Computed values

Formula  System  Theory  Remark  Result
gaseous CH3C(O)NCH2  10 Pa in 100 Pa N2  unimolecular rate theory on PBE0-D3(BJ)  the same calculation in ωB97M-V missed its lab check on main-group rates; faster routes may be missing  log10 of an upper bound on the total one-step unimolecular decomposition rate in s⁻¹ (100 °C) -19.3; log10 of an upper bound on the total one-step unimolecular decomposition rate in s⁻¹ (200 °C) -11.4; log10 of an upper bound on the total one-step unimolecular decomposition rate in s⁻¹ (300 °C) -6.4; log10 of an upper bound on the total one-step unimolecular decomposition rate in s⁻¹ (400 °C) -3.1; temperature at which an upper bound on the total one-step unimolecular decomposition rate reaches 0.01 s⁻¹ 440 °C
gaseous WF6  10 Pa in 100 Pa N2  unimolecular rate theory on ωB97M-V//PBE0-D3(BJ)  this method missed its lab check on main-group rates  log10 of an upper bound on the total one-step unimolecular decomposition rate in s⁻¹ (100 °C) -47.6; log10 of an upper bound on the total one-step unimolecular decomposition rate in s⁻¹ (200 °C) -33.5; log10 of an upper bound on the total one-step unimolecular decomposition rate in s⁻¹ (300 °C) -24.4; log10 of an upper bound on the total one-step unimolecular decomposition rate in s⁻¹ (400 °C) -18.0
gaseous Al(CH3CH(CH2)CH3)2(CH2CHCH2)  10 Pa in 100 Pa N2  unimolecular rate theory on ωB97M(2)//PBE0-D3(BJ)  the same calculation in ωB97M-V missed its lab check on main-group rates  log10 of an upper bound on the total one-step unimolecular decomposition rate in s⁻¹ (100 °C) -2.9; log10 of an upper bound on the total one-step unimolecular decomposition rate in s⁻¹ (200 °C) 0.5; log10 of an upper bound on the total one-step unimolecular decomposition rate in s⁻¹ (300 °C) 2.8; log10 of an upper bound on the total one-step unimolecular decomposition rate in s⁻¹ (400 °C) 4.3; temperature at which an upper bound on the total one-step unimolecular decomposition rate reaches 0.01 s⁻¹ 125 °C
gaseous HCl  10 Pa in 100 Pa of N2  unimolecular rate theory on ωB97M-V//PBE0-D3(BJ)  this method missed its lab check on main-group rates  log10 of an upper bound on the total one-step unimolecular decomposition rate in s⁻¹ (100 °C) -52.8; log10 of an upper bound on the total one-step unimolecular decomposition rate in s⁻¹ (200 °C) -40.2; log10 of an upper bound on the total one-step unimolecular decomposition rate in s⁻¹ (300 °C) -32.0; log10 of an upper bound on the total one-step unimolecular decomposition rate in s⁻¹ (400 °C) -26.3
gaseous Ru(CH2CHCH2)2(cod)  10 Pa in 100 Pa of N2, cod: 1,5-cyclooctadiene  unimolecular rate theory on r²SCAN-D4//PBE0-D3(BJ)  the same calculation in ωB97M-V missed its lab check on main-group rates; faster routes may be missing  log10 of an upper bound on the total one-step unimolecular decomposition rate in s⁻¹ (100 °C) -9.0; log10 of an upper bound on the total one-step unimolecular decomposition rate in s⁻¹ (200 °C) -2.5; log10 of an upper bound on the total one-step unimolecular decomposition rate in s⁻¹ (300 °C) 1.7; log10 of an upper bound on the total one-step unimolecular decomposition rate in s⁻¹ (400 °C) 4.6; temperature at which an upper bound on the total one-step unimolecular decomposition rate reaches 0.01 s⁻¹ 210 °C
gaseous cyclo[C(CH(CH3)2)CH2CH2C(CH3)CHCH]  10 Pa in 100 Pa of N2  unimolecular rate theory on ωB97M-V//PBE0-D3(BJ)  this method missed its lab check on main-group rates; faster routes may be missing  log10 of an upper bound on the total one-step unimolecular decomposition rate in s⁻¹ (100 °C) -20.4; log10 of an upper bound on the total one-step unimolecular decomposition rate in s⁻¹ (200 °C) -12.0; log10 of an upper bound on the total one-step unimolecular decomposition rate in s⁻¹ (300 °C) -6.5; log10 of an upper bound on the total one-step unimolecular decomposition rate in s⁻¹ (400 °C) -2.6; temperature at which an upper bound on the total one-step unimolecular decomposition rate reaches 0.01 s⁻¹ 420 °C
gaseous SiBr2Cl2  10 Pa in 100 Pa N2  unimolecular rate theory on PBE0-D3(BJ)  the same calculation in ωB97M-V missed its lab check on main-group rates  log10 of an upper bound on the total one-step unimolecular decomposition rate in s⁻¹ (100 °C) -34.1; log10 of an upper bound on the total one-step unimolecular decomposition rate in s⁻¹ (200 °C) -23.7; log10 of an upper bound on the total one-step unimolecular decomposition rate in s⁻¹ (300 °C) -17.1; log10 of an upper bound on the total one-step unimolecular decomposition rate in s⁻¹ (400 °C) -12.5
gaseous ScCp3  10 Pa in 100 Pa N2  unimolecular rate theory on CCSD(T)//PBE0-D3(BJ)  the same calculation in ωB97M-V missed its lab check on main-group rates  log10 of an upper bound on the total one-step unimolecular decomposition rate in s⁻¹ (100 °C) -22.1; log10 of an upper bound on the total one-step unimolecular decomposition rate in s⁻¹ (200 °C) -12.9; log10 of an upper bound on the total one-step unimolecular decomposition rate in s⁻¹ (300 °C) -6.9; log10 of an upper bound on the total one-step unimolecular decomposition rate in s⁻¹ (400 °C) -2.7; temperature at which an upper bound on the total one-step unimolecular decomposition rate reaches 0.01 s⁻¹ 420 °C
gaseous SiBrCl3  10 Pa in 100 Pa N2  unimolecular rate theory on CCSD(T)//PBE0-D3(BJ)  the same calculation in ωB97M-V missed its lab check on main-group rates  log10 of an upper bound on the total one-step unimolecular decomposition rate in s⁻¹ (100 °C) -36.5; log10 of an upper bound on the total one-step unimolecular decomposition rate in s⁻¹ (200 °C) -25.5; log10 of an upper bound on the total one-step unimolecular decomposition rate in s⁻¹ (300 °C) -18.5; log10 of an upper bound on the total one-step unimolecular decomposition rate in s⁻¹ (400 °C) -13.7
gaseous SiCl3I  10 Pa in 100 Pa N2  unimolecular rate theory on r²SCAN-D4//PBE0-D3(BJ)  the same calculation in ωB97M-V missed its lab check on main-group rates  log10 of an upper bound on the total one-step unimolecular decomposition rate in s⁻¹ (100 °C) -23.4; log10 of an upper bound on the total one-step unimolecular decomposition rate in s⁻¹ (200 °C) -15.5; log10 of an upper bound on the total one-step unimolecular decomposition rate in s⁻¹ (300 °C) -10.5; log10 of an upper bound on the total one-step unimolecular decomposition rate in s⁻¹ (400 °C) -7.0; temperature at which an upper bound on the total one-step unimolecular decomposition rate reaches 0.01 s⁻¹ 645 °C
gaseous SiI3CH3  10 Pa in 100 Pa N2  unimolecular rate theory on CCSD(T)//PBE0-D3(BJ)  the same calculation in ωB97M-V missed its lab check on main-group rates  log10 of an upper bound on the total one-step unimolecular decomposition rate in s⁻¹ (100 °C) -23.7; log10 of an upper bound on the total one-step unimolecular decomposition rate in s⁻¹ (200 °C) -15.0; log10 of an upper bound on the total one-step unimolecular decomposition rate in s⁻¹ (300 °C) -9.3; log10 of an upper bound on the total one-step unimolecular decomposition rate in s⁻¹ (400 °C) -5.4; temperature at which an upper bound on the total one-step unimolecular decomposition rate reaches 0.01 s⁻¹ 530 °C
gaseous tmeda  10 Pa in 100 Pa of N2, tmeda: tetramethylethylenediamine  unimolecular rate theory on PBE0-D3(BJ)  the same calculation in ωB97M-V missed its lab check on main-group rates  log10 of an upper bound on the total one-step unimolecular decomposition rate in s⁻¹ (100 °C) -18.4; log10 of an upper bound on the total one-step unimolecular decomposition rate in s⁻¹ (200 °C) -10.0; log10 of an upper bound on the total one-step unimolecular decomposition rate in s⁻¹ (300 °C) -4.6; log10 of an upper bound on the total one-step unimolecular decomposition rate in s⁻¹ (400 °C) -0.7; temperature at which an upper bound on the total one-step unimolecular decomposition rate reaches 0.01 s⁻¹ 365 °C
gaseous HfCp2Cl2  10 Pa in 100 Pa of N2  unimolecular rate theory on r²SCAN-D4//PBE0-D3(BJ)  the same calculation in ωB97M-V missed its lab check on main-group rates  log10 of an upper bound on the total one-step unimolecular decomposition rate in s⁻¹ (100 °C) -29.0; log10 of an upper bound on the total one-step unimolecular decomposition rate in s⁻¹ (200 °C) -18.5; log10 of an upper bound on the total one-step unimolecular decomposition rate in s⁻¹ (300 °C) -11.7; log10 of an upper bound on the total one-step unimolecular decomposition rate in s⁻¹ (400 °C) -6.9; temperature at which an upper bound on the total one-step unimolecular decomposition rate reaches 0.01 s⁻¹ 550 °C
gaseous CH3NHCCH  10 Pa in 100 Pa N2  unimolecular rate theory on ωB97M(2)//PBE0-D3(BJ)  the same calculation in ωB97M-V missed its lab check on main-group rates; faster routes may be missing  log10 of an upper bound on the total one-step unimolecular decomposition rate in s⁻¹ (100 °C) -22.5; log10 of an upper bound on the total one-step unimolecular decomposition rate in s⁻¹ (200 °C) -14.1; log10 of an upper bound on the total one-step unimolecular decomposition rate in s⁻¹ (300 °C) -8.7; log10 of an upper bound on the total one-step unimolecular decomposition rate in s⁻¹ (400 °C) -5.1; temperature at which an upper bound on the total one-step unimolecular decomposition rate reaches 0.01 s⁻¹ 530 °C
gaseous SiI3OC(CH3)(CHC(CH3)(O))  10 Pa in 100 Pa of N2  unimolecular rate theory on ωB97M-V//PBE0-D3(BJ)  this method missed its lab check on main-group rates; faster routes may be missing  log10 of an upper bound on the total one-step unimolecular decomposition rate in s⁻¹ (100 °C) -1.6; log10 of an upper bound on the total one-step unimolecular decomposition rate in s⁻¹ (200 °C) 2.3; log10 of an upper bound on the total one-step unimolecular decomposition rate in s⁻¹ (300 °C) 4.8; log10 of an upper bound on the total one-step unimolecular decomposition rate in s⁻¹ (400 °C) 6.1; temperature at which an upper bound on the total one-step unimolecular decomposition rate reaches 0.01 s⁻¹ 90 °C
gaseous W(CH3)6  10 Pa in 100 Pa N2  unimolecular rate theory on PBE0-D3(BJ)  the same calculation in ωB97M-V missed its lab check on main-group rates  log10 of an upper bound on the total one-step unimolecular decomposition rate in s⁻¹ (100 °C) -0.5; log10 of an upper bound on the total one-step unimolecular decomposition rate in s⁻¹ (200 °C) 3.7; log10 of an upper bound on the total one-step unimolecular decomposition rate in s⁻¹ (300 °C) 5.7; log10 of an upper bound on the total one-step unimolecular decomposition rate in s⁻¹ (400 °C) 6.4; temperature at which an upper bound on the total one-step unimolecular decomposition rate reaches 0.01 s⁻¹ 75 °C
gaseous RuCp2  10 Pa in 100 Pa of N2  unimolecular rate theory on PBE0-D3(BJ)  the same calculation in ωB97M-V missed its lab check on main-group rates  log10 of an upper bound on the total one-step unimolecular decomposition rate in s⁻¹ (100 °C) -47.3; log10 of an upper bound on the total one-step unimolecular decomposition rate in s⁻¹ (200 °C) -33.4; log10 of an upper bound on the total one-step unimolecular decomposition rate in s⁻¹ (300 °C) -24.4; log10 of an upper bound on the total one-step unimolecular decomposition rate in s⁻¹ (400 °C) -18.0
gaseous Mo(C6H6)(CO)3  10 Pa in 100 Pa N2  unimolecular rate theory on r²SCAN-D4//PBE0-D3(BJ)  the same calculation in ωB97M-V missed its lab check on main-group rates  log10 of an upper bound on the total one-step unimolecular decomposition rate in s⁻¹ (100 °C) -15.2; log10 of an upper bound on the total one-step unimolecular decomposition rate in s⁻¹ (200 °C) -7.9; log10 of an upper bound on the total one-step unimolecular decomposition rate in s⁻¹ (300 °C) -3.3; log10 of an upper bound on the total one-step unimolecular decomposition rate in s⁻¹ (400 °C) 0.0; temperature at which an upper bound on the total one-step unimolecular decomposition rate reaches 0.01 s⁻¹ 335 °C
gaseous CH3C(CH3)NC(CH3)O  10 Pa in 100 Pa N2  unimolecular rate theory on r²SCAN-D4//PBE0-D3(BJ)  the same calculation in ωB97M-V missed its lab check on main-group rates; faster routes may be missing  log10 of an upper bound on the total one-step unimolecular decomposition rate in s⁻¹ (100 °C) -17.7; log10 of an upper bound on the total one-step unimolecular decomposition rate in s⁻¹ (200 °C) -9.9; log10 of an upper bound on the total one-step unimolecular decomposition rate in s⁻¹ (300 °C) -4.8; log10 of an upper bound on the total one-step unimolecular decomposition rate in s⁻¹ (400 °C) -1.2; temperature at which an upper bound on the total one-step unimolecular decomposition rate reaches 0.01 s⁻¹ 375 °C
gaseous SiI3N(C(CH3)(NCH3))(CH3)  10 Pa in 100 Pa N2  unimolecular rate theory on ωB97M-V//PBE0-D3(BJ)  this method missed its lab check on main-group rates; faster routes may be missing  log10 of an upper bound on the total one-step unimolecular decomposition rate in s⁻¹ (100 °C) -19.1; log10 of an upper bound on the total one-step unimolecular decomposition rate in s⁻¹ (200 °C) -11.3; log10 of an upper bound on the total one-step unimolecular decomposition rate in s⁻¹ (300 °C) -6.2; log10 of an upper bound on the total one-step unimolecular decomposition rate in s⁻¹ (400 °C) -2.7; temperature at which an upper bound on the total one-step unimolecular decomposition rate reaches 0.01 s⁻¹ 425 °C
gaseous MoO3  10 Pa in 100 Pa of N2  unimolecular rate theory on ωB97M-V//PBE0-D3(BJ)  this method missed its lab check on main-group rates  log10 of an upper bound on the total one-step unimolecular decomposition rate in s⁻¹ (100 °C) -63.5; log10 of an upper bound on the total one-step unimolecular decomposition rate in s⁻¹ (200 °C) -47.3; log10 of an upper bound on the total one-step unimolecular decomposition rate in s⁻¹ (300 °C) -36.9; log10 of an upper bound on the total one-step unimolecular decomposition rate in s⁻¹ (400 °C) -29.5
gaseous SiF2(CH3)2  10 Pa in 100 Pa N2  unimolecular rate theory on ωB97M(2)//PBE0-D3(BJ)  the same calculation in ωB97M-V missed its lab check on main-group rates; faster routes may be missing  log10 of an upper bound on the total one-step unimolecular decomposition rate in s⁻¹ (100 °C) -37.9; log10 of an upper bound on the total one-step unimolecular decomposition rate in s⁻¹ (200 °C) -26.6; log10 of an upper bound on the total one-step unimolecular decomposition rate in s⁻¹ (300 °C) -18.9; log10 of an upper bound on the total one-step unimolecular decomposition rate in s⁻¹ (400 °C) -13.4; temperature at which an upper bound on the total one-step unimolecular decomposition rate reaches 0.01 s⁻¹ 775 °C
gaseous Hhfac  10 Pa in 100 Pa of N2, Hhfac: hexafluoroacetylacetone (enol), hfac: hexafluoroacetylacetonate  unimolecular rate theory on r²SCAN-D4//PBE0-D3(BJ)  the same calculation in ωB97M-V missed its lab check on main-group rates; faster routes may be missing  log10 of an upper bound on the total one-step unimolecular decomposition rate in s⁻¹ (100 °C) -27.6; log10 of an upper bound on the total one-step unimolecular decomposition rate in s⁻¹ (200 °C) -17.3; log10 of an upper bound on the total one-step unimolecular decomposition rate in s⁻¹ (300 °C) -10.6; log10 of an upper bound on the total one-step unimolecular decomposition rate in s⁻¹ (400 °C) -5.9; temperature at which an upper bound on the total one-step unimolecular decomposition rate reaches 0.01 s⁻¹ 515 °C
gaseous Rh(acac)3  10 Pa in 100 Pa of N2, acac: acetylacetonate  unimolecular rate theory on PBE0-D3(BJ)  the same calculation in ωB97M-V missed its lab check on main-group rates  log10 of an upper bound on the total one-step unimolecular decomposition rate in s⁻¹ (100 °C) -16.5; log10 of an upper bound on the total one-step unimolecular decomposition rate in s⁻¹ (200 °C) -8.3; log10 of an upper bound on the total one-step unimolecular decomposition rate in s⁻¹ (300 °C) -2.9; log10 of an upper bound on the total one-step unimolecular decomposition rate in s⁻¹ (400 °C) 0.8; temperature at which an upper bound on the total one-step unimolecular decomposition rate reaches 0.01 s⁻¹ 320 °C